Calculated properties

PbSn₂S₂Se (001) surface in Cmc2₁, 8.8 Å thick by PBEsol -> average nearest-neighbour interatomic distance 2.675 Å, extent of the slab's atomic coordinates along the surface normal 5.757 Å, minimum interatomic distance 2.572 Å
In2GaTe2Se in C2 by PBEsol -> DOS within ~0.4 eV of E_F 0.401 states/eV per atom
ε-In₂S₃ by HSE12s -> theoretical E_gap 1.6 eV; vs measured: In2S3 (I41/amd): band gap = 2.1 eV
Cu2SiSSe2 in Cmc21, (100) surface, 11.4 Å film by HSE06 -> theoretical E_g^dir 2.498 eV
Hf₂ScRu₄In in P2/m by PBEsol -> DOS within ~0.4 eV of E_F 0.626 states/eV per atom, Voigt–Reuss–Hill shear modulus 87.92 GPa, Young's modulus E in the Hill approximation 229.0 GPa, highest phonon frequency at q = 0 for the cell used in the calculation 260.9 1/cm, enthalpy of mixing ΔH_mix from the R3̄m end members Hf₃Ru₄In and Sc₃Ru₄In -15.69 meV per atom, polycrystalline Poisson's ratio ν (Hill average) 0.302
MnAl₆Si₂ (101̄0) surface in P6̄2m, 17.7 Å thick by LDA -> DOS within ~0.2 eV of E_F 0.421 states/eV per atom
TiV₃N₄ in Pm3̄m by r2SCAN -> K_0 325 GPa
CaZn₂Al₂ (110) surface in P4/nmm, 8.3 Å thick by r2SCAN -> theoretical E_gap 0.0 eV
PtPdZn₄ (100) surface in C2/m, 4.1 Å thick by r2SCAN -> DOS within ~0.2 eV of E_F 0.361 states/eV per atom
Na₂B₂Se₇ in P1̄, neutral missing boron atom (v_B), calculated in a cell of 44 atoms by HSE06 -> theoretical largest eigenvalue gap in the neighborhood of the Fermi level 1.089 eV, theoretical electronic gap between occupied and empty levels 1.089 eV, net spin magnetic moment per cell 1 μ_B, maximum local spin moment 0.353 μ_B
Hf2TaSe4Te2 in P3m1 by r2SCAN -> DOS within ~0.4 eV of E_F 0.307 states/eV per atom
Pd₅Te (010) surface in C2/m, 7.9 Å thick by r2SCAN -> surface formation energy 1.5 J m⁻²
Nb₂Co₃Cu in Ama2 by PBEsol -> DOS within ~0.4 eV of E_F 1.408 states/eV per atom, spin polarization near the Fermi level -1.88 %, maximum local spin moment 0.291 μ_B
MoMnFeAl (110) surface in F4̄3m, 4.1 Å thick by r2SCAN (remark: doubtful) -> theoretical E_gap 0.0 eV
Ge2Si3 in Imma, neutral Si interstitial, 50-atom cell, Ge-rich by HSE06 (remark: doubtful: it includes the strain energy of another functional's geometry) -> energy of formation 4.8 eV
KFeSSe in P2, neutral missing iron atom (v_Fe) (site 2 of 2), calculated in a cell of 48 atoms by SCAN+rVV10 -> net spin magnetic moment per cell 4.001 μ_B, maximum local spin moment 3.390 μ_B
La₂Al₄Sn₃Si in Amm2 by HSE12s+SOC -> theoretical E_gap 0.0 eV
Ta₄NiPt₃Si₄ in P4̄3m by r2SCAN -> cell volume per atom 17 Å^3/atom
Ti3HfCN3 in Amm2, Zr substituting for Ti (next to 1 C and 5 N), 16.7% Zr by HSE06 -> DOS within ~0.4 eV of E_F 0.271 states/eV per atom
Rh₄PdAl₅ in P4/mmm, neutral missing palladium atom (v_Pd), calculated in a cell of 40 atoms by rVV10 -> DOS within ~0.4 eV of E_F 0.307 states/eV per atom
Sc₂Co₂GeSi in P4mm by r2SCAN -> theoretical E_gap 0.0 eV
Ba₂CaIn₂Sb₄ (010) surface in C2/m, 7.7 Å thick by PBEsol -> surface formation energy 0.6 J m⁻²
Ce₂O₂S in P3̄m1 by vdW-DF2 -> magnetic moment 0.4 μB/atom
Ti₆Co₅Cu (001) surface in Immm, 12.5 Å thick by MACE-MPA-0 (machine-learned potential) -> surface formation energy 1.9 J m⁻²
Co₃Ni in I4/mmm by PBEsol -> elastic stiffness constant C12 193.3 GPa, elastic stiffness constant C13 190.5 GPa, elastic stiffness constant C33 340.5 GPa, elastic stiffness constant C44 175.7 GPa, maximum local spin moment 1.688 μ_B, polycrystalline Poisson's ratio ν (Hill average) 0.284
Ta₂NbWCo₈ in P3m1, neutral missing cobalt atom (v_Co) (site 4 of 4), calculated in a cell of 36 atoms by HSEsol -> DOS within ~0.4 eV of E_F 0.468 states/eV per atom, spin polarization near the Fermi level 9.55 %, net spin magnetic moment per cell 49.72 μ_B, maximum local spin moment 2.171 μ_B
Mg₂Pd₅Au₅ in C2/m, neutral missing gold atom (v_Au) (next to 2 Au, 4 Mg and 6 Pd), calculated in a cell of 36 atoms by r2SCAN+SOC -> DOS within ~0.4 eV of E_F 0.375 states/eV per atom
Sr₂SiF₈ (001) surface in C2/m, 8.7 Å thick by HSE06 -> EA 0.5 eV
Pt₅Pd₄ (010) surface in Immm, 8.3 Å thick by MACE-MPA-0 (machine-learned potential) -> surface formation energy 1.9 J m⁻²
hR24-WB3 in R-3m by PBEsol (remark: without LO-TO splitting) -> highest phonon wavenumber at q = 0 (without LO–TO splitting) 980 1/cm
NbVN₂ (100) surface in Imm2, 7.1 Å thick by MACE-MPA-0 (machine-learned potential) -> surface formation energy 1.9 J m⁻²
Ba₃CaPd₂O₆ in C2 by r2SCAN -> m_e* 0.68 mₑ